compound & symmetry & case & method & remark & result \\
\hline
AlBe & P-6m2, #187 & under an applied pressure of 8 GPa & r²SCAN+D3(BJ) & - & density of states within about 0.2 eV of the Fermi level 0.360 states/eV per atom \\
ZrSSe & - & free-standing 2D crystal, fixed MoSSe cell & LDA (VWN) & - & density of states within about 0.2 eV of the Fermi level 0.784 states/eV per atom \\
niobium metal & Im-3m, #229 & - & DFT (PBEsol) & - & density of states within about 0.2 eV of the Fermi level 1.482 states/eV per atom; mean Fermi velocity 5.728 10⁵ m/s \\
Pb3Si & P-4m2, #115 & - & DFT (PBEsol) & - & density of states within about 0.2 eV of the Fermi level 0.270 states/eV per atom; mean Fermi velocity 6.250 10⁵ m/s \\
AlGa4 & P4/nbm & - & WC & - & density of states within about 0.2 eV of the Fermi level 0.399 states/eV per atom \\
SnSiGe2 & P6_3mc, #186 & -1.6% (0001) biaxial strain & DFT-LDA & - & density of states within about 0.2 eV of the Fermi level 0.064 states/eV per atom \\
VTi2Hf2N5 & I4/mmm, #139 & - & r2SCAN meta-GGA & - & density of states within about 0.2 eV of the Fermi level 0.466 states/eV per atom \\
Bi2Cd3 & Pn-3m, #224 & fixed Cd3Sb2 cell & DFT (PBEsol) & doubtful & density of states within about 0.2 eV of the Fermi level 0.344 states/eV per atom \\
PbGe & F-43m & +1.6% uniaxial strain along [111] & DFT (PBEsol) & - & density of states within about 0.2 eV of the Fermi level 0.167 states/eV per atom; mean Fermi velocity 8.093 10⁵ m/s; energy relative to the unstrained cell 1.742 meV/atom; uniaxial stress, positive in tension 1.162 GPa \\
K2Sn2H5Br & P4/mmm & at 1 GPa & WC & doubtful & density of states within about 0.2 eV of the Fermi level 0.095 states/eV per atom \\
LaCeMg2 & Fm-3m, #225 & - & r²SCAN+rVV10 & - & density of states within about 0.2 eV of the Fermi level 1.753 states/eV per atom; mean Fermi velocity 1.509 10⁵ m/s; spin polarisation near the Fermi level 46.54 %; largest spin moment on one atom 0.952 μB \\
Al5Ti & C2/m, #12 & fixed NiAl5 cell & DFT (PBE) & - & density of states within about 0.2 eV of the Fermi level 0.489 states/eV per atom \\
Ti4Si3Ge & P2/m & -1% biaxial strain in the (100) plane & WC & - & density of states within about 0.2 eV of the Fermi level 0.555 states/eV per atom \\
WC-type NbN & P-6m2 & -1.2% biaxial strain in the (10-10) plane & DFT (PBE) & - & density of states within about 0.2 eV of the Fermi level 0.118 states/eV per atom; energy relative to the unstrained cell 7.257 meV/atom; mean in-plane stress, positive in tension -8.815 GPa \\
VFeSe2Te2 & - & free-standing 2D crystal & revPBE & doubtful & density of states within about 0.2 eV of the Fermi level 0.331 states/eV per atom \\
Au2AgSn & P-6m2 & +2% biaxial strain in the (0001) plane, other dimensions held & DFT-LDA & - & density of states within about 0.2 eV of the Fermi level 0.512 states/eV per atom; energy relative to the unstrained cell 10.26 meV/atom; mean in-plane stress, positive in tension 3.672 GPa \\
Zr5CN4 & C2/m & +3% biaxial strain in the (100) plane & DFT (PBEsol) & - & density of states within about 0.2 eV of the Fermi level 0.297 states/eV per atom; energy relative to the unstrained cell 32.68 meV/atom; mean in-plane stress, positive in tension 14.19 GPa \\
CaCu5-type Cu5Y & - & - & DFT (PBEsol) & - & density of states within about 0.2 eV of the Fermi level 0.554 states/eV per atom \\
MgCu3S2Se2 & P3m1 & - & SCAN & - & density of states within about 0.2 eV of the Fermi level 0.767 states/eV per atom \\
CuAu-type BiLi & - & - & LAK & - & density of states within about 0.2 eV of the Fermi level 0.333 states/eV per atom; mean Fermi velocity 13.01 10⁵ m/s; Drude plasma energy (mean over directions) 8.349 eV; Drude plasma energy (in the basal plane) 9.411 eV; Drude plasma energy (along c) 5.654 eV; resistivity times mean free path, ρλ (mean over directions) 10.38 10⁻¹⁶ Ω m² \\
PtIrTa5Nb & Pmm2, #25 & - & r2SCAN meta-GGA & - & density of states within about 0.2 eV of the Fermi level 0.697 states/eV per atom \\
ε-SnCu3 & Pmmn, #59 & +2.4% biaxial strain in (001), no Poisson relaxation & DFT (PBEsol) & - & density of states within about 0.2 eV of the Fermi level 0.271 states/eV per atom; energy relative to the unstrained cell 12.77 meV/atom; mean in-plane stress, positive in tension 6.144 GPa \\
face-centered cubic platinum & - & - & rSCAN & - & density of states within about 0.2 eV of the Fermi level 1.780 states/eV per atom; mean Fermi velocity 4.222 10⁵ m/s \\
Hg2STe & R3m, #160 & - & r2SCAN meta-GGA & - & density of states within about 0.2 eV of the Fermi level 0.063 states/eV per atom \\